First-principles data

1. bare silicon (001) surface with a 2×1 reconstruction, band of the symmetric stretch of H bonded to two Si (one mode per cell) at the reacting site after the step Si2H6(g) → Si2H5* + H* (at the two atoms of one dimer (bare Si and bare Ge)), 2.4 nm² cell: r2SCAN+rVV10 (remark: not checked against measurements; this method's intensities are noisy on Si and Ge, and weak ones by twofold or more; the product may have lower forms) surface-normal component of the infrared intensity per cell 14 km/mol
2. F_O in amorphous In-Ga oxide (In:Ga = 1:1), at an O site originally bonded to Ga at 2.02 Å, In at 2.09 Å, In at 2.17 Å, In at 2.33 Å: HSE06 (remark: a learned potential made the glass; not checked against measurements; one site in one model) reaction energy for filling the oxygen vacancy with ½F2 (charge state 0 → +1, Fermi level at the CBM, negative if favorable) -3.60 eV, reaction energy for filling the oxygen vacancy with ½F2 (charge state +2 → +1, Fermi level at the CBM, negative if favorable) -5.07 eV
3. a single Pt adatom on Mo(110): PBEsol (remark: the same calculation in r2SCAN+rVV10 missed its lab check on barriers) E_d (hopping, easiest direction) 0.586 eV
4. Co + Nb system (two neutral atoms in free space), lowest electronic state found, classical scattering by the repulsive part of the potential, by centre-of-mass energy: scalar-relativistic MP2 (remark: not checked against measurements; less sure, as one determinant describes the pair poorly; far from CCSD(T), as second order isn't enough) elastic momentum-transfer cross section Q_m at 100 eV 3.53 Å², elastic momentum-transfer cross section Q_m at 300 eV 2.33 Å², elastic momentum-transfer cross section Q_m at 1000 eV 1.36 Å², elastic momentum-transfer cross section Q_m at 3000 eV 0.719 Å²